1. bare monoclinic HfO2(-111) substrate, ordered monolayer of the sulfonic acid C6H6O3S (R-SO3H → RSO3* + H*, R = phenyl, H* on a surface anion), 4.58 molecules per square nanometre, with 2 in the computational cell: rev-vdW-DF2 avg. no. of bonds to substrate 1.5 per molecule, mean bonding distance between oxygen in the molecule and hafnium in the surface 2.20 angstrom
2. F_O defect in a-In-Ga-Zn-O with a cation ratio of In:Ga:Zn = 1:4:1, O site, d(Ga–O) = 1.83, 1.87, 1.97 Å in the defect-free cell: HISS (remark: a learned potential made the glass; not checked against measurements; one site in one model) ΔE_rxn of O vacancy filling (½F2 reference, charge 0 → +1, EF = EC, negative when favored) -4.41 eV, ΔE_rxn of O vacancy filling (½F2 reference, charge +2 → +1, EF = EC, negative when favored) -5.73 eV
3. amorphous SiO2 with 4.1 OH per nm², reaction Mo(CO)6 → Mo(CO)5* + CO at a full inhibitor layer of 2,2,6,6-tetramethyl-3,5-heptanedione (enol) (bound by Hthd + OH* → C11H19O2* + H2O; 1.4 per nm²), less one molecule per cell,, 1.45 nm² cell, gas at 10 Pa: transition-state theory on optB88-vdW//r²SCAN+rVV10 (remark: not checked against measurements; from a constrained structure, not a true saddle; one patch of a glass that a learned potential made; the slab has a lower form; with estimated vibrations) Arrhenius Ea of the reaction from the adsorbed state at 250 °C 1.43 eV, lg(k/s⁻¹) for the reaction starting from the adsorbed state, 250 °C -1.7, log10 of the backward rate constant (s⁻¹) at 250 °C 5.3, log10 γ (γ = reaction probability per collision) at 250 °C -9.0
4. gaseous CF3Br, name: bromotrifluoromethane: ωB97X-D3(BJ) C–F distance (center to ligand) 1.329 angstrom, carbon–bromine distance 1.923 angstrom, θ(Br–C–F) 110 degrees, fluorine–carbon–fluorine angle 109 degrees